Calculated properties

amorphous SiO2 with 4.1 OH per nm², reaction O-[C3H9Si]* + Ru(EtCp)2 → O-Ru(EtCp)* + [C3H9Si]EtCp (Ru(EtCp)2 = bis(ethylcyclopentadienyl)ruthenium) at a full inhibitor layer of (dimethylamino)trimethylsilane (bound by SiMe3(NMe2) + H* → SiC3H9* + C2H7N; 2.8 per nm²), less one molecule per cell,, 1.45 nm² cell, gas at 10 Pa by transition-state theory on HSE06-D3(BJ)//r2SCAN+rVV10 (remark: not checked against measurements; a higher saddle may lie on the way; from a constrained structure, not a true saddle; one patch of a glass that a learned potential made; the separated products may be too high; the slab has a lower form; with estimated vibrations) => log10 of the net rate per site in s⁻¹ at 150 °C, ignoring competing reactions -44.8, log10 of the net rate per site in s⁻¹ at 250 °C, ignoring competing reactions -36.9, log10 of the net rate per site in s⁻¹ at 350 °C, ignoring competing reactions -31.5
amorphous Al₂O₃ with 7.2 OH/nm², reaction nPrCOOH → C4H7O2* + H* (by O-H scission; nPrCOOH = butanoic acid), 1.11 nm² cell, gas at 10 Pa by transition-state theory on optB88-vdW//r2SCAN+rVV10 (remark: r2SCAN+rVV10 missed its lab check on sticking probabilities; one patch of a glass that a learned potential made; the product can fall back, so it assumes a further step that takes 1 s; the slab has a lower form; with estimated vibrations) => log10 of the net rate per site in s⁻¹ at 150 °C, ignoring competing reactions -0.9, log10 of the net rate per site in s⁻¹ at 250 °C, ignoring competing reactions -1.0, log10 of the net rate per site in s⁻¹ at 350 °C, ignoring competing reactions -3.0, log10 of the net rate per site in s⁻¹ at 450 °C, ignoring competing reactions -4.6
bare molybdenum(110), reaction Mo(NMe2)4 → C8H23MoN4* + H* (by C-H scission; Mo(NMe2)4 = tetrakis(dimethylamido)molybdenum) at a full inhibitor layer of butanethiol (bound by BuSH → C4H9S* + ½ H2; 5.9 per nm²), less one molecule per cell,, 1.54 nm² cell, gas at 10 Pa by transition-state theory on optB88-vdW//r2SCAN+rVV10 (remark: not checked against measurements; a higher saddle may lie on the way; a product has no bond to the surface, and might desorb; an unconfirmed saddle; its electronic state is in doubt; with estimated vibrations) => log10 of the net rate per site in s⁻¹ at 150 °C, ignoring competing reactions -38.1, log10 of the net rate per site in s⁻¹ at 250 °C, ignoring competing reactions -31.9, log10 of the net rate per site in s⁻¹ at 350 °C, ignoring competing reactions -27.6
Cu₂O(100) with bridging OH at an areal density of 5.6/nm², standing in for copper's native oxide, reaction O-H* + HfCp2Cl2 → O-Hf(C5H5)2Cl* + HCl (HfCp2Cl2 = dichlorobis(cyclopentadienyl)hafnium), 1.43 nm² cell, gas at 10 Pa by transition-state theory on HSE06-D3(BJ)//r2SCAN+rVV10 (remark: r2SCAN+rVV10 missed its lab check on sticking probabilities) => log10 of the net rate per site in s⁻¹ at 150 °C, ignoring competing reactions 4.1, log10 of the net rate per site in s⁻¹ at 250 °C, ignoring competing reactions 4.1, log10 of the net rate per site in s⁻¹ at 350 °C, ignoring competing reactions 3.8, log10 of the net rate per site in s⁻¹ at 450 °C, ignoring competing reactions 3.3
bare copper(111), reaction PhCOOH → C7H5O2* + H* (by O-H scission; PhCOOH = benzoic acid), 0.88 nm² cell, gas at 10 Pa by transition-state theory on r2SCAN+rVV10 (remark: this method missed its lab check on sticking probabilities; assumes that the H is carried off) => log10 of the net rate per site in s⁻¹ at 150 °C, ignoring competing reactions 4.1, log10 of the net rate per site in s⁻¹ at 250 °C, ignoring competing reactions 3.5, log10 of the net rate per site in s⁻¹ at 350 °C, ignoring competing reactions 2.9, log10 of the net rate per site in s⁻¹ at 450 °C, ignoring competing reactions 2.5
bare ruthenium(0001), reaction [C6H17N2Si]* + Ru(EtCp)2 → EtCp* + [C6H17N2Si]Ru(EtCp)* (Ru(EtCp)2 = bis(ethylcyclopentadienyl)ruthenium) at a full inhibitor layer of bis(dimethylamino)dimethylsilane (bound by SiMe2(NMe2)2 → SiC6H17N2* + ½ H2; 1.9 per nm²), 1.57 nm² cell, gas at 10 Pa by transition-state theory on optB88-vdW//r2SCAN+rVV10 (remark: not checked against measurements; a structure isn't fully relaxed; from a constrained structure, not a true saddle; the final products' energy is unknown; with estimated vibrations) => log10 of the net rate per site in s⁻¹ at 150 °C, ignoring competing reactions -45.0, log10 of the net rate per site in s⁻¹ at 250 °C, ignoring competing reactions -36.7, log10 of the net rate per site in s⁻¹ at 350 °C, ignoring competing reactions -31.0
bare W(110), reaction HfCp(NMe2)3 → Hf(C5H5)(NMe2)2* + NMe2* (HfCp(NMe2)3 = (cyclopentadienyl)tris(dimethylamido)hafnium) at a full inhibitor layer of butanoic acid (bound by nPrCOOH → C4H7O* + O* + ½ H2; 4.0 per nm²), 1.48 nm² cell, gas at 10 Pa by transition-state theory on optB88-vdW//r2SCAN+rVV10 (remark: not checked against measurements; from a constrained structure, not a true saddle; the final products' energy is unknown; with estimated vibrations) => log10 of the net rate per site in s⁻¹ at 150 °C, ignoring competing reactions -32.1, log10 of the net rate per site in s⁻¹ at 250 °C, ignoring competing reactions -27.2, log10 of the net rate per site in s⁻¹ at 350 °C, ignoring competing reactions -24.0
amorphous Ta₂O₅ with 4.7 OH/nm², reaction O-H* + RuCp2 → O-Ru(C5H5)* + CpH (RuCp2 = bis(cyclopentadienyl)ruthenium), 1.27 nm² cell, gas at 10 Pa by transition-state theory on HSE06-D3(BJ)//r2SCAN+rVV10 (remark: r2SCAN+rVV10 missed its lab check on sticking probabilities; one patch of a glass that a learned potential made; the slab has a lower form) => log10 of the net rate per site in s⁻¹ at 150 °C, ignoring competing reactions -11.3, log10 of the net rate per site in s⁻¹ at 250 °C, ignoring competing reactions -6.9, log10 of the net rate per site in s⁻¹ at 350 °C, ignoring competing reactions -5.0, log10 of the net rate per site in s⁻¹ at 450 °C, ignoring competing reactions -3.8